r2SCAN+rVV10 predicts that the (110) surface plane of AcIn₂Ir₂ (space group P4/nmm) has a work function φ of 3.57 eV.
r2SCAN+rVV10 gives BiLaO₃ (space group R3c) a shear modulus of elasticity of 19 GPa and a Young's modulus (Y) of 52 GPa.
r²SCAN predicts that CaO₆TeZr (space group P312) has a max. principal κL (300 K, BTE, r2SCAN) of 7.07 W/(m·K).
r²SCAN gives B₂HoNi₂ (space group C2/c) (spin-restricted) a D_calc of 8.52 g/cm^3 and a total DOS at the Fermi energy of 0.444 per eV per atom.